Calculated properties

non-crystalline C64H36 (ρ = 2.627 g/cm³) / r²SCAN+rVV10 (remark: a learned potential made the glass; the glass is under strong stress) / system pressure: 29.6 GPa
non-crystalline B69H21N10 (ρ = 1.824 g/cm³) / r²SCAN+rVV10 (remark: a learned potential made the glass; the alloy has partly unmixed) / system pressure: -2.3 GPa
amorphous C82Si18 at 2.931 g/cm³ / r²SCAN+rVV10 (remark: a learned potential made the glass) / system pressure: 5.0 GPa
non-crystalline C38Si38H24 (ρ = 2.109 g/cm³) / r²SCAN+rVV10 (remark: a learned potential made the glass) / system pressure: -5.9 GPa
non-crystalline Si70N13O9H8 (ρ = 2.172 g/cm³) / r²SCAN+rVV10 (remark: a learned potential made the glass) / system pressure: -2.6 GPa
non-crystalline Si68N24O8 (ρ = 2.502 g/cm³) / r²SCAN+rVV10 (remark: a learned potential made the glass) / system pressure: -1.5 GPa
non-crystalline Si48C24B17N11 (ρ = 2.307 g/cm³) / r²SCAN+rVV10 (remark: a learned potential made the glass) / system pressure: -5.5 GPa
non-crystalline Si59N36H5 (ρ = 2.569 g/cm³) / r²SCAN+rVV10 (remark: a learned potential made the glass) / system pressure: -2.1 GPa
non-crystalline C56B44 (ρ = 2.977 g/cm³) / r²SCAN+rVV10 (remark: a learned potential made the glass; the glass is under strong stress) / system pressure: 21.7 GPa
non-crystalline C83N9Si8 (ρ = 2.609 g/cm³) / r²SCAN+rVV10 (remark: a learned potential made the glass) / system pressure: 2.9 GPa
non-crystalline C89H11 (ρ = 3.221 g/cm³) / r²SCAN+rVV10 (remark: a learned potential made the glass; the glass is under strong stress) / system pressure: 22.0 GPa
amorphous Si93N7 at 2.336 g/cm³ / r²SCAN+rVV10 (remark: a learned potential made the glass) / system pressure: -0.5 GPa